DFT results

Compound	Symmetry	Theory	Result
Ca2FeN2	C2/m	r2SCAN	cell volume per atom 15.6 A^3/atom
Sc8Ge3Te4Se	R-3m	r2SCAN	scandium 3d density of states at the Fermi energy per eV per scandium atom 0.55; germanium 4s density of states at the Fermi energy per eV per germanium atom 0.002; germanium 4p density of states at the Fermi energy per eV per germanium atom 0.061; tellurium 5s density of states at the Fermi energy per eV per tellurium atom 0.001; tellurium 5p density of states at the Fermi energy per eV per tellurium atom 0.056; selenium 4p density of states at the Fermi energy per eV per selenium atom 0.031
RaNiF4	Cmc21	r2SCAN+U	first-neighbor distance r(Ni–F) 1.95 angstrom; first-neighbor distance r(Ra–F) 2.71 angstrom
La4Y3MgTe8	R-3m	r2SCAN+rVV10	average imaginary part of the interband relative permittivity (800–2500 nm) 8.1
CaLaAg3	Cmcm	r2SCAN	reflectance at 450 nm 56 %; reflectance at 550 nm 63 %; reflectance at 633 nm 68 %; reflectance at 650 nm 69 %
Zr3InCN	P-3m1	r2SCAN	free-carrier plasma frequency 2.78 eV; Fermi velocity vF (rms) 3.34 ×10⁵ m/s; ρλ 24.3 ×10⁻¹⁶ Ω m²; lowest plasma frequency ωp 1.47 eV; ωp,max 3.25 eV; electrical resistivity times electron mean free path (ρ·λ) for transport along the best axis 18.0 ×10⁻¹⁶ Ω m²
DyCoIn5	P4/mmm	r2SCAN	average volume of dysprosium atoms by Bader partitioning 17.9 Å³; average volume of cobalt atoms by Bader partitioning 15.7 Å³; average volume of indium atoms by Bader partitioning 23.9 Å³
K3AsO3Se	P21/m	r2SCAN	average volume of potassium atoms by Bader partitioning 21.5 Å³; average volume of arsenic atoms by Bader partitioning 10.3 Å³; average volume of oxygen atoms by Bader partitioning 19.4 Å³; average volume of selenium atoms by Bader partitioning 42.5 Å³
B8O	P21/m	r2SCAN	ΔE(VB1–VB2) 0.00 eV
Zr2IrSi	P21/m	r2SCAN	E_f -0.94 eV per atom
CaPtAl4Ge2	R-3m	r2SCAN	electric field gradient (EFG) Vzz at calcium nuclei 0.14 ×10²¹ V/m²; electric field gradient asymmetry η at the calcium nucleus 0.00; Ca NQCC (absolute value) 0.136 MHz; highest-frequency Ca NQR line 0.029 MHz; electric field gradient (EFG) Vzz at germanium nuclei -0.96 ×10²¹ V/m²; electric field gradient asymmetry η at the germanium nucleus 0.00
C5H18N2O21Se6V3	P1	r2SCAN+U+rVV10	average volume of nitrogen atoms by Bader partitioning 10.5 Å³; average volume of hydrogen atoms by Bader partitioning 4.1 Å³; average volume of vanadium atoms by Bader partitioning 7.6 Å³; average volume of carbon atoms by Bader partitioning 8.3 Å³; average volume of oxygen atoms by Bader partitioning 15.3 Å³; average volume of selenium atoms by Bader partitioning 15.4 Å³